Computed values

r2SCAN meta-GGA gives Sc2OS (P-3m1) a mass density of 3.51 g/cm³, an E_compound − E_competing phases of 81 meV atom⁻¹, a cohesive energy of 6.05 eV/atom and a density of states at the Fermi energy of 0.33 per eV per atom.

BEEF-vdW predicts that AlTiNbO6 (Pc) has a mass density of 4.52 g/cm³.

r2SCAN+U gives MnFe2O5 (Cc) a mass density of 5.08 g/cm³ and an E_compound − E_competing phases of 27 meV atom⁻¹.

r2SCAN meta-GGA gives Ni13O14 (R-3) a mass density of 6.63 g/cm³, an E_compound − E_competing phases of 35 meV atom⁻¹, a cohesive energy of 4.84 eV/atom and a density of states at the Fermi energy of 0.29 per eV per atom.

r2SCAN meta-GGA gives HfSiAs (P4/nmm) a mass density of 8.82 g/cm³, an E_compound − E_competing phases of 21 meV atom⁻¹, a cohesive energy of 5.38 eV/atom and a density of states at the Fermi energy of 0.30 per eV per atom.

r2SCAN meta-GGA predicts that Ta3VO8 (Cmmm) has a mass density of 8.68 g/cm³, an E_compound − E_competing phases of 25 meV atom⁻¹ and a cohesive energy of 7.20 eV/atom.

r2SCAN meta-GGA predicts that KHf4(CN2)2F13 (P-421m) has a mass density of 5.41 g/cm³, an E_compound − E_competing phases of 56 meV atom⁻¹ and a cohesive energy of 5.97 eV/atom.

r2SCAN meta-GGA gives Ag3Ge5As6 (I-43m) a mass density of 6.11 g/cm³, an E_compound − E_competing phases of 19 meV atom⁻¹ and a cohesive energy of 3.25 eV/atom.

r2SCAN meta-GGA gives Be2PdSe2S (P-4m2) a mass density of 4.91 g/cm³, an E_compound − E_competing phases of 37 meV atom⁻¹ and a cohesive energy of 4.10 eV/atom.

r2SCAN meta-GGA gives CdIn2GeN4 (Pmn21) a mass density of 6.81 g/cm³, an E_compound − E_competing phases of -3 meV atom⁻¹ and a cohesive energy of 3.72 eV/atom.

HSE06+D3 predicts that CrWMo2S8 (Cmcm) has a mass density of 5.73 g/cm³ and an E_compound − E_competing phases of 128 meV atom⁻¹.

r2SCAN+rVV10 gives KTlIn2Se4 (I422) a mass density of 5.90 g/cm³, an E_compound − E_competing phases of -2 meV atom⁻¹ and a cohesive energy of 3.31 eV/atom.

r2SCAN meta-GGA gives Lu3AlO6 (Ia-3) a mass density of 8.60 g/cm³, an E_compound − E_competing phases of 140 meV atom⁻¹ and a cohesive energy of 6.96 eV/atom.

r2SCAN+U gives K2MnF6 (P63mc) a mass density of 3.18 g/cm³ and an E_compound − E_competing phases of -62 meV atom⁻¹. In the lab, it shows a density of 2.93 g/cm³ (hexagonal, pycnometry).

r2SCAN meta-GGA predicts that B2 HfPt (Pm-3m) has a mass density of 17.07 g/cm³, an E_compound − E_competing phases of 211 meV atom⁻¹ and a density of states at the Fermi energy of 0.70 per eV per atom.

r2SCAN meta-GGA predicts that HfMo6S8 (P1) has a mass density of 6.08 g/cm³, an E_compound − E_competing phases of -9 meV atom⁻¹ and a cohesive energy of 5.21 eV/atom.

r2SCAN+U gives Ba2TaMoO6 (Fm-3m) a mass density of 7.71 g/cm³ and an E_compound − E_competing phases of -72 meV atom⁻¹.

r2SCAN meta-GGA gives Zr8Re (C2/m) a mass density of 7.65 g/cm³, an E_compound − E_competing phases of 48 meV atom⁻¹, a cohesive energy of 5.93 eV/atom and a density of states at the Fermi energy of 1.21 per eV per atom.

r2SCAN meta-GGA gives RbHfON (Pbca) a mass density of 6.05 g/cm³, an E_compound − E_competing phases of 109 meV atom⁻¹ and a cohesive energy of 5.72 eV/atom.

r2SCAN meta-GGA gives SrY5P2S4 (P63/mmc) a mass density of 4.41 g/cm³, an E_compound − E_competing phases of 29 meV atom⁻¹, a cohesive energy of 5.61 eV/atom and a density of states at the Fermi energy of 0.33 per eV per atom.

MS2 predicts that Ca3LaRh4 (R-3m) has a mass density of 6.91 g/cm³ and a density of states at the Fermi energy of 0.47 per eV per atom.

r2SCAN meta-GGA predicts that Nb2Ge (Cmce) has a mass density of 8.30 g/cm³, an E_compound − E_competing phases of 81 meV atom⁻¹, a cohesive energy of 6.01 eV/atom and a density of states at the Fermi energy of 0.49 per eV per atom.

r2SCAN+rVV10 predicts that PTI (C2HN3) (P63/mcm) has a mass density of 1.64 g/cm³, an E_compound − E_competing phases of 90 meV atom⁻¹ and a cohesive energy of 5.38 eV/atom.

r2SCAN meta-GGA predicts that YTh2N (P63/mmc) has a mass density of 8.85 g/cm³, an E_compound − E_competing phases of 314 meV atom⁻¹, a cohesive energy of 5.86 eV/atom and a density of states at the Fermi energy of 0.69 per eV per atom.